| Compound | Space group | System | Functional | Remark | Result |
|---|---|---|---|---|---|
| orthorhombic (Pca2_1) Hf₀.₅Zr₀.₅O₂(001) ferroelectric capacitor with N-terminated TiN(111) electrodes at zero bias | - | 8 cation planes thick, ordered alloy, rock-salt TiN strained to fit the film, abrupt single-domain model, polarization counted from cubic fluorite, with 1/2 O added for each outermost cation at its top interface, at the top electrode | PBEsol with a finer k-mesh on r2SCAN+rVV10 geometries | the same calculation in r2SCAN+rVV10 missed its lab check; an electrode reconstructed; includes any change in the interface's bonding | change in electron Schottky barrier height on polarization reversal (P away from minus toward the electrode) 0.43 eV |
| bare CoSi2(111), ending in a Si-Co-Si trilayer | - | ordered monolayer of the amine C18H39N (R-NH2 → RNH2*, R = octadecyl), 3.28 molecules per nm², 2 per cell | rev-vdW-DF2 | this kind of calculation missed its lab check; such changes were mostly too negative | WF shift vs. uncoated substrate -2.76 eV |
| near-interface Si dangling-bond defect backed by one Si and two O in SiO₂ on Si(001) (model 2) | - | 0.9 Å into the amorphous SiO2 from interface 1, total charge 0, reaction: Si• + HF → Si-F + H | r2SCAN+rVV10 | one path at one site in one model; an end point may not be fully relaxed; not checked against measurements | ΔE_rxn (separated reactants → separated products) -0.63 eV |
| antipolar orthorhombic (Pbca) ZrO2 with La on 6.25% of the cation sites and compensating vacancies on 1.56% of the O sites | - | clamped to the polar phase's (111) plane at +1% biaxial strain, in its own lowest orientation, one quasi-random Zr30La2O63 cell | PBEsol | not checked against measurements | total energy relative to the ferroelectric orthorhombic (Pca2_1) film -4.6 meV per formula unit |
| zinc-blende GaP | - | phosphorus vacancies, charge +3 | PBEsol (partly with r2SCAN force constants) + T-matrix | not checked against measurements; the defect's scattering is probably a little low; a charged defect's resonance can depend on the cell's size; a lower structure may have been missed; this charge state may not be the stable one | lowest frequency of resonant phonon scattering, identified from phase shifts, sharp or broad 2.5 THz |
| otherwise H-covered Si(001) with a (2×1) reconstruction | - | reaction GeH3C4H9(g) → GeH2C4H9* + H* (dissociative adsorption) at neighbouring atoms of two dimers in one row (bare Si and bare Si), 2.36 nm² cell | r2SCAN+rVV10 | this method missed its lab check on barriers; the saddle may be that of another motion | activation barrier from the adsorbed state 0.11 eV; ΔETS with reactants at infinite separation as reference -0.42 eV; reverse activation barrier Ea(rev) 2.37 eV; overall reaction barrier, maximum energy rise from any state to a subsequent state 0.11 eV |
| Mo | Im3̄m | ordered alloy formed by replacing 1 out of every 16 Mo atoms with In, neutral Mo15In cell of symmetry Pm-3m | r2SCAN | good to about 1 Å³ | misfit volume per In solute atom with respect to the pure host 4.2 Å^3 |
| Ta segregant at the N-terminated Rh(111)/TiN(111) coincidence interface | - | one solute atom per 1.00 nm², matched at 16:13 surface cells, rotated by 13.9°, TiN strained by -0.4% and -0.4% | PBEsol | the same calculation in r2SCAN missed its lab check; an idealized interface, with no sites tried inside the TiN | solute-induced change in the work of separation per solute atom in the Rice-Wang model, solute on the TiN side after fracture (negative = embrittling) 0.42 eV |
| hexagonal GaN | - | In_Ga–V_Ga center, charge 0, spin 3/2, about Cs symmetry, nucleus: Ga with 4 N at 1.92 to 1.95 Å, 3.88 Å from the atom with the most spin, mean of 2 alike | HSE06 | the isotropic part lacks core polarization | principal value of A(⁶⁹Ga) closest to zero -33.0 MHz; gallium-69 hyperfine parameter along the principal axis of second-strongest coupling -33.5 MHz; largest-magnitude principal value of the ⁶⁹Ga hyperfine tensor -34.1 MHz |
| a Si dangling bond (backed by two Si and one O) with added S near the interface of HfO2 on Si(001) | - | 0.5 Å into the Si from interface 1, the upper (001) face of Si against HfO2 | TASK | one site in one model; a lower structure may be missing; the passivant also bonds to other atoms; the defect moves or rebonds away from this site; the same calculation in HSE06 missed its lab check | Et − Ev (+1/-1), Si 0.05 eV |
| gallium zinc oxide (amorphous, 2 Ga per 1 Zn) | - | O atom (bonded to 2 Ga and 1 Zn; 2.93 Å from the defect) at an O vacancy (charge 0; the missing O was bonded to 2 Ga and 1 Zn; nearest metals Ga at 1.5 Å, Ga at 1.6 Å, Zn at 2.4 Å, Zn at 3.1 Å and Ga at 3.2 Å) | r2SCAN | such values missed their lab check; a learned potential made the glass | ¹⁷O C_Q 3.02 MHz; EFG asymmetry parameter η 0.65 |
| m-HfO₂ | - | Ca_Hf–Cuᵢ center, charge +2, spin 1/2, about C1 symmetry, nucleus: Hf with 7 O at 2.07 to 2.18 Å, 2.07 Å from the atom with the most spin | PBEsol on HSE06 geometries | the isotropic part lacks core polarization | ¹⁷⁷Hf Fermi contact hyperfine interaction -16.6 MHz; ¹⁷⁷Hf dipolar HFC A_dip (A∥ = A_iso + 2A_dip) 0.57 MHz |
| wurtzite AlN | P6₃mc | Ca_Al–Mg_Al center, in its lowest form at each charge | r2SCAN | not checked against measurements | minimum principal component of the elastic dipole tensor, charge state -1, Fermi level at the valence band maximum (positive for expansion) 10.4 eV; intermediate principal double-force moment of the defect (elastic dipole, positive = expansive), charge -1, Fermi level at the top of the valence band 28.6 eV; P1 in the -1 charge state for EF = Ev (elastic dipole principal values ordered P1 ≥ P2 ≥ P3, positive for dilatation of the crystal) 28.6 eV |
| clean m-ZrO₂(1̄11) | - | Cl atom (bonded to Si; 3.8 Å above the adsorbate-free surface's top heavy atom) of intact adsorbed SiCl4, coverage 0.75 per nm² | PBEsol ΔSCF on r2SCAN+rVV10 geometries | its lab check passed, but had no case like this; at best metastable, as a reacted form is lower | BE(Cl 2p3/2) relative to E_vac of the surface prior to adsorption (single-line experimental calibration) 203.67 eV |
| α-cristobalite SiO₂(101) with 4.9 Q3 silanols (single Si-OH) per nm² | - | reaction O-SiH(NMe2)2* + NH3 → O-SiH(NH2)(NMe2)* + HNMe2 (co-reactant's ligand exchange; following O-H* + SiH(NMe2)3 → O-SiH(NMe2)2* + HNMe2; the grafted Si is bonded to one O of the surface), 1.63 nm² cell | ωB97M-V//r2SCAN+rVV10 | r2SCAN+rVV10 missed its lab check on barriers; a higher saddle may lie on the way; the saddle covers only a later part of the step; the saddle covers only part of the step; the saddle may be that of another motion | reverse activation barrier, largest minimum-to-saddle rise 0.56 eV |
| gas-phase protolysis Pt(MeCp)(CH3)3 + H2O2 → Pt(MeCp)(CH3)2(OOH) + CH4 | - | - | ωB97M-V//ωB97X-D3(BJ) | this method missed its lab check on transition metals' reaction enthalpies | ΔG_rxn (100 °C, 1 bar) 7.2 kJ mol⁻¹; ΔG_rxn (200 °C, 1 bar) 9.8 kJ mol⁻¹; ΔG_rxn (300 °C, 1 bar) 12.4 kJ mol⁻¹; ΔG_rxn (400 °C, 1 bar) 15.0 kJ mol⁻¹ |